Calculated properties

CaSiH6 in F-43m
functional: r²SCAN+rVV10
net magnetization: 0.00 Bohr magnetons per atom

beta-lead tellurite
functional: r²SCAN
formation enthalpy: -1.20 eV per atom

cesium platinide in P6_3/mmc, temperature: 300
functional: PET-OMAD, anharmonic (SCPH), static frequency at 300 K (on a structure that the potential relaxed and DFT didn't)
static frequency of the lowest-lying zone-centre optic mode at room temperature by SCPH with a machine-learning interatomic potential: 31 cm⁻¹

Ba6PdPt in P312
functional: r²SCAN
ρ: 4.47 g cm⁻³
energy relative to competing phases: -5 meV atom⁻¹
cohesive energy of the solid: 3.22 eV per atom
density of states at the Fermi energy: 0.53 per eV per atom